DFT results

Rb6TeSe5 (space group P31m, no. 157) by vdW-DF2 (remark: doubtful: the cell and its end members may not have kept one structure) -> mixing energy relative to RbSe and RbTe in the P-62m structure 4.998 meV atom⁻¹
(11-20)-oriented Ga3N2P surface (space group P3m1, no. 156), d_slab = 8.5 Å by HSE12 -> calculated VBM–CBM gap 1.55 eV
SiC2N4 (space group Pn-3m), Ge substituting for C, 1 in 16 by HSE06 -> calculated width of the largest electronic gap close to EF 4.060 eV, calculated HOMO-LUMO gap 4.060 eV
(110)-oriented L21 NbNi2Sn surface, d_slab = 8.7 Å by LDA -> workfunction 4.73 eV
(001)-oriented ThPt2 surface (space group I4/mmm, no. 139), d_slab = 21.5 Å by HSE06 -> workfunction 3.65 eV
RuCo7Ni4 (space group P3m1, no. 156) by MACE-MPA-0 (machine-learned potential) -> E_f 0.06 eV atom⁻¹
Ag2SeS3Ta2O14 (space group Pm, no. 6) by r²SCAN+D3(BJ) (remark: doubtful) -> reciprocal of the direction-averaged inverse hole effective mass 4.152 m0
YScGa (space group P4/nmm, no. 129), Zr_Y, substituted fraction x = 1/8 by HSE06 -> density of states within about 0.4 eV of the Fermi energy 0.731 states/eV per atom
V5Co (space group Cmmm, no. 65) by r2SCAN -> density of states within about 0.4 eV of the Fermi energy 1.059 states/eV per atom
(100)-oriented Ga2AlNP2 surface (space group I-4m2, no. 119), d_slab = 3.6 Å by PBEsol -> CBM depth below vacuum 4.12 eV
CaCdI4 (space group C2/m), neutral I-on-Ca antisite, 36-atom cell by HSE06+D3(BJ) -> calculated width of the largest electronic gap close to EF 1.381 eV, calculated HOMO-LUMO gap 1.189 eV, net spin magnetic moment per cell 3 μ_B, largest single-site spin moment (m_max) 1.193 μ_B
Ruddlesden-Popper Sr3Mn2O7, neutral V_Sr (12-fold site), 48-site supercell by HSE06 (remark: not the ground state) -> calculated width of the largest electronic gap close to EF 0.403 eV, calculated HOMO-LUMO gap 0.403 eV, net spin magnetic moment per cell 22 μ_B, largest single-site spin moment (m_max) 2.848 μ_B